Calculated properties

RuYSi [P4/nmm], (100) facet, 18.7 Å slab by r²SCAN → avg. NN distance r$_{NN}$ 2.577 Å, vertical distance between the film's topmost and bottommost nuclei 16.85 Å, shortest interatomic contact 2.393 Å
Ga$_{2}$Sc$_{2}$GeO$_{8}$ [C2/m], neutral scandium self-interstitial (Sc$_\text{i}$), 26-atom supercell, referenced to the pure elements by DFT-LDA (remark: doubtful: it includes the strain energy of another functional's geometry) → formation enthalpy -1.94 eV
PtIrMg$_{4}$Si$_{2}$ [P$\bar{6}$m2], neutral vacant silicon site (Va$_\text{Si}$) (next to 3 Pt), 32-atom supercell, referenced to the pure elements by GGA-PBEsol (remark: doubtful) → formation enthalpy 1.82 eV
TiNaCsO$_{3}$ [Cmcm], substitutional sulfur on the oxygen site (S$_\text{O}$) (6-fold site), substituted fraction x = 1/18 by DFT-LDA (remark: doubtful: it includes the strain energy of another functional's geometry) → ΔE$_{sub}$ 3.84 eV
LaY4Se5 [R-3m], (11-20) surface, 8.1 Å film by HSE → N(E) within ~0.2 eV of E$_{F}$ 0.442 states/eV per atom
Sn$_{4}$CuCo$_{2}$ [R$\bar{3}$m], (10$\bar{1}$1) facet, 7.0 Å slab by HSE → work function Φ 4.35 eV
WTi$_{2}$C$_{2}$ [R3m], substitutional molybdenum on the tungsten site (Mo$_\text{W}$), with 14.3% molybdenum by r²SCAN → lattice parameter along the a axis 3.034 Å, lattice parameter c 21.82 Å, average nearest-neighbor distance at the 3-coordinate dopant site 2.115 Å, relative variation of the volume per atom 0.058 %
PbCdCa [P$\bar{6}$2m], (10$\bar{1}$0) facet, 6.7 Å slab by GGA-PBEsol → work function Φ 3.34 eV